monoclinic MnPS3 (C2/m), under uniaxial strain of +1.5% in the [010] direction
functional: LDA
calculated band gap: 1.03 eV
experiment: unstrained MnPS3 (monoclinic, C2/m): band gap 3.0 eV

trigonal Pt3S2Se4 (P-3m1)
functional: optB88-vdW
remark: doubtful: it includes the strain energy of another functional's geometry
formation energy from the elements: -0.38 eV per atom

cubic PtS2 (Pa-3)
functional: PW91
D(E) averaged from about 0.4 eV below to about 0.4 eV above EF: 0.693 states/eV per atom

monoclinic CoNi2Pt (P2/m)
functional: PBEsol
formation energy from the elements: -0.02 eV per atom